formula & symmetry & system & theory & remark & result & experimental value \\
\hline
K2Sn2Se3 & I213 & - & r2SCAN+rVV10 & - & incompressibility 10 GPa & - \\
triclinic Be1 Fe4 O32 P8 Zn7 & P1 & - & r2SCAN+U & - & calculated E$_{gap}$ 3.10 eV & - \\
SrHf(BO3)2 & R-3 & - & HSE06 & - & magnetic moment 0.00 μ_B/atom & - \\
monoclinic La5 O12 Sn2 & C2/m & V$_\text{O}$[0] defect, O-rich & r2SCAN & - & formation energy -0.19 eV & - \\
orthorhombic Ca1 Ga1 P1 & Pnma & - & r2SCAN+rVV10 & - & crystal density 3.63 g/cm3; decomposition energy (negative if stable) 12 meV per atom; E$_{coh}$ 3.88 eV atom⁻¹; N(E$_{F}$) 0.05 per eV per atom & - \\
V3O7 & I4/mmm & - & r2SCAN & - & modulus of elasticity in shear 69 GPa; E-modulus 182 GPa & - \\
rhombohedral Ca1 O2 V1 & R-3m & - & r2SCAN & - & largest atomic magnetic moment 2.12 μB; magnetization 0.00 T; ferromagnetic stabilization energy relative to the lowest competing magnetic order -176 meV per magnetic atom & - \\
monoclinic F5 In1 Sr1 & C2/c & - & r2SCAN+rVV10 & - & crystal density 5.62 g/cm3; decomposition energy (negative if stable) -7 meV per atom; E$_{coh}$ 4.80 eV atom⁻¹ & - \\
tetragonal Cd1 Pr2 Si2(310) & P4/mbm & - & r2SCAN & - & surface energy σ 1.14 J m-2 & - \\
wurtzite-kesterite Cu$_{2}$ZnSiS$_{4}$ & - & - & an optimally tuned hybrid with spin-orbit coupling & - & calculated E$_{gap}$ 3.35 eV & Cu2ZnSiS4 (β): optical gap = 3.2 eV (powder, approximate, edge from α/β mixture, diffuse reflectance) \\
trirutile CoTa$_{2}$O$_{6}$ & - & - & HSE06 & - & ΔH$_{f}$ -2.66 eV atom⁻¹ & - \\
hexagonal In3 Mg1 Sc5 & P6$_{3}$/mcm & - & r2SCAN & - & crystal density 4.82 g/cm3; decomposition energy (negative if stable) -13 meV per atom; E$_{coh}$ 3.68 eV atom⁻¹; N(E$_{F}$) 0.62 per eV per atom & - \\
cubic C1 Pb1 Zr3(310) & Pm-3m & - & r2SCAN+rVV10 & - & surface energy σ 1.79 J m-2 & - \\
monoclinic Ca1 Na1 O6 Ta1 Ti1 & Pc & - & HSE06 & - & calculated E$_{g}$ (direct) 4.12 eV & - \\
orthorhombic Fe7 Ni5 & Cmmm & - & r2SCAN & 46% if the elements aren't told apart & area fraction of the dominant facet family in the Wulff shape 23 % & - \\
Rh4Al13 & C2/m & (110) surface & r2SCAN & - & surface energy σ 1.34 J m-2 & - \\